r2SCAN gives a neutral Cu vacancy in Cu2O (Cmcm) (site 4c at 0 0.31 0.25, Cu-rich) an E_f (unrelaxed) of 0.23 eV.

r2SCAN predicts that the (100) face of cubic silver chromium sulfide AgCr2S4 (Fd-3m, no. 227) (top layer Ag, then 2 S) has a work function φ of 5.0 eV.